DFT results

Ca1 Pb2 Se4 Sn1 (P2/m)
functional: r²SCAN+rVV10
first-neighbor distance r(Ca–Se): 2.97 Å
first-neighbor distance r(Sn–Se): 2.99 Å
first-neighbor distance r(Pb–Se): 3.06 Å

Li1 O3 Pb1 Rb1 (P21/m)
functional: r²SCAN shifted to the HSE06 gap
principal refractive index at 589 nm (27° from a): 1.90
index of refraction along b at a wavelength of 589 nm: 2.03
n (λ = 589 nm, E at 47° to c): 2.06